Simulation summary

compound, space group, functional, result
hafnium vanadium boride HfVB₂, "Amm2, #38", DFT (r2SCAN), D_calc 9.496 g/cm³; mean nearest-neighbor separation 2.073 Å; unit-cell edge length a 3.076 Å; b-axis length 3.246 Å; unit-cell parameter c 8.795 Å; average nearest-neighbor distance at the 6-coordinate V site 2.307 Å
Ti₂Ru intermetallic, "P4/mmm, #123", DFT (r2SCAN), D_calc 7.123 g/cm³; mean nearest-neighbor separation 2.674 Å; unit-cell edge length a 3.068 Å; unit-cell parameter c 9.749 Å; average nearest-neighbor distance at the 8-coordinate Ti site 2.745 Å
rhodium zinc germanide Rh₂ZnGe, "P4/mmm, #123", DFT (r2SCAN), D_calc 10.52 g/cm³; mean nearest-neighbor separation 2.586 Å; unit-cell edge length a 3.004 Å; unit-cell parameter c 6.015 Å; average nearest-neighbor distance at the 8-coordinate Ge site 2.568 Å
ordered CsZnAs₀.₂₅P₀.₇₅, "Imm2, #44", hybrid DFT (HSE06), D_calc 4.529 g/cm³; mean nearest-neighbor separation 2.853 Å; unit-cell edge length a 4.168 Å; b-axis length 23.41 Å; unit-cell parameter c 7.222 Å; mean P–neighbor distance (3 nearest neighbors) 2.393 Å
Y5C, R-3m, r²SCAN+D3(BJ), D_calc 4.535 g/cm³; mean nearest-neighbor separation 3.015 Å; unit-cell edge length a 3.581 Å; unit-cell parameter c 45.15 Å; mean distance between the Y site and its first-shell neighbors 3.389 Å
HfRu2P2, I4/mmm, DFT (r2SCAN), D_calc 10.16 g/cm³; mean nearest-neighbor separation 2.403 Å; unit-cell edge length a 3.957 Å; unit-cell parameter c 9.235 Å; average nearest-neighbor distance at the 16-coordinate Hf site 3.022 Å
LaRu2Cu2C, P4/mmm, DFT (r2SCAN), D_calc 8.716 g/cm³; mean nearest-neighbor separation 2.279 Å; unit-cell edge length a 4.051 Å; unit-cell parameter c 5.573 Å; average nearest-neighbor distance at the 5-coordinate Cu site 2.538 Å
Hf₄RhCu intermetallic, "P4/mmm, #123", DFT (r2SCAN), D_calc 13.07 g/cm³; mean nearest-neighbor separation 2.830 Å; unit-cell edge length a 3.209 Å; unit-cell parameter c 10.86 Å; average nearest-neighbor distance at the 12-coordinate Cu site 2.966 Å
LuRhPt intermetallic, "Imma, #74", DFT (r2SCAN), D_calc 14.94 g/cm³; mean nearest-neighbor separation 2.794 Å; unit-cell edge length a 5.274 Å; b-axis length 5.314 Å; unit-cell parameter c 7.506 Å; average nearest-neighbor distance at the 16-coordinate Lu site 3.141 Å
MgYNO, "P4/mmm, #123", hybrid DFT (HSE06), D_calc 4.732 g/cm³; mean nearest-neighbor separation 2.249 Å; unit-cell edge length a 3.343 Å; unit-cell parameter c 4.498 Å; average nearest-neighbor distance at the 6-coordinate Y site 2.325 Å
NbTe (niobium monotelluride), "P6₃/mmc, #194", DFT (r2SCAN), D_calc 8.442 g/cm³; mean nearest-neighbor separation 2.815 Å; unit-cell edge length a 3.686 Å; unit-cell parameter c 7.372 Å; average nearest-neighbor distance at the 6-coordinate Te site 2.815 Å
rubidium potassium sodium arsenide RbKNaAs, "F4̄3m, #216", DFT-PBEsol, D_calc 3.130 g/cm³; mean nearest-neighbor separation 3.372 Å; unit-cell edge length a 7.787 Å; average nearest-neighbor distance at the 8-coordinate As site 3.372 Å
sodium cadmium fluoride Na₂CdF₆, "Fm3̄m, #225", DFT (r2SCAN), D_calc 3.696 g/cm³; mean nearest-neighbor separation 2.193 Å; unit-cell edge length a 7.881 Å; average nearest-neighbor distance at the 12-coordinate Na site 2.787 Å
ZrMoSiGe, "Pmm2, #25", DFT-PBEsol, D_calc 7.189 g/cm³; mean nearest-neighbor separation 2.629 Å; unit-cell edge length a 3.066 Å; b-axis length 8.158 Å; unit-cell parameter c 5.318 Å; average nearest-neighbor distance at the 12-coordinate Zr site 2.949 Å
Ca₃SiF₂, "Cmcm, #63", DFT (r2SCAN), D_calc 2.413 g/cm³; mean nearest-neighbor separation 2.428 Å; unit-cell edge length a 8.743 Å; b-axis length 11.68 Å; unit-cell parameter c 5.024 Å; average nearest-neighbor distance at the 8-coordinate Si site 3.251 Å
AuAsS₂, "Pm, #6", HSE06+D3, "D_calc 5.620 g/cm³; mean nearest-neighbor separation 2.211 Å; unit-cell edge length a 5.492 Å; b-axis length 3.369 Å; unit-cell parameter c 5.714 Å; ∠(a, c) of the conventional cell 110.1 °"